Calculated properties

r²SCAN+rVV10 gives rubidium copper manganese telluride (RbCuMnTe<sub>2</sub>) (I-4m2) a largest local moment of 4.16 μB, a J<sub>s</sub> of 0.00 T and an energetic preference for ferromagnetism over the lowest-lying alternative ordering of -125 meV per magnetic atom. r²SCAN+U gives AlCoGdLaO<sub>6</sub> (Pc) a largest local moment of 6.87 μB, a J<sub>s</sub> of 0.00 T and an energetic preference for ferromagnetism over the lowest-lying alternative ordering of -1 meV per magnetic atom.